cobaltous arsenate (No. 14) by a learned potential, quasi-harmonic to first order, on a structure that the potential relaxed and DFT didn't => mean linear thermal expansion at 300 K by a learned potential 7.7 10⁻⁶/K, mean linear thermal expansion from 300 to 1000 K by a learned potential 9.1 10⁻⁶/K, mean Grüneisen parameter at 300 K by a learned potential 1.07, thermal pressure coefficient at 300 K by a learned potential 2.93 MPa/K
orthorhombic calcium zirconium oxide by a learned potential, quasi-harmonic to first order, on a structure that the potential relaxed and DFT didn't => mean linear thermal expansion at 300 K by a learned potential 7.9 10⁻⁶/K, mean linear thermal expansion from 300 to 1000 K by a learned potential 9.1 10⁻⁶/K, mean Grüneisen parameter at 300 K by a learned potential 1.51, thermal pressure coefficient at 300 K by a learned potential 3.86 MPa/K, thermal expansion along a at 300 K by a learned potential 2.5 10⁻⁶/K, thermal expansion along b at 300 K by a learned potential 9.4 10⁻⁶/K [experiment: linear thermal expansion coefficient = 10.4 10⁻⁶/K]
spinel magnesium orthogermanate by a learned potential, quasi-harmonic to first order, on a structure that the potential relaxed and DFT didn't => mean linear thermal expansion at 300 K by a learned potential 6.4 10⁻⁶/K, mean linear thermal expansion from 300 to 1000 K by a learned potential 8.4 10⁻⁶/K, mean Grüneisen parameter at 300 K by a learned potential 1.18, thermal pressure coefficient at 300 K by a learned potential 3.41 MPa/K, thermal expansion along a at 300 K by a learned potential 6.4 10⁻⁶/K, thermal expansion along b at 300 K by a learned potential 6.4 10⁻⁶/K
KAg2Cl3 (No. 71) by a learned potential, quasi-harmonic to first order, on a structure that the potential relaxed and DFT didn't => mean linear thermal expansion at 300 K by a learned potential 36.1 10⁻⁶/K, mean Grüneisen parameter at 300 K by a learned potential 1.65, thermal pressure coefficient at 300 K by a learned potential 2.67 MPa/K, thermal expansion along a at 300 K by a learned potential 91.1 10⁻⁶/K, thermal expansion along b at 300 K by a learned potential 74.5 10⁻⁶/K, thermal expansion along c at 300 K by a learned potential -57.4 10⁻⁶/K
Fe13Ge2 (C2/m) by a learned potential, quasi-harmonic to first order, on a structure that the potential relaxed and DFT didn't => mean linear thermal expansion at 300 K by a learned potential 11.2 10⁻⁶/K, mean linear thermal expansion from 300 to 1000 K by a learned potential 11.9 10⁻⁶/K, mean Grüneisen parameter at 300 K by a learned potential 1.75, thermal pressure coefficient at 300 K by a learned potential 5.59 MPa/K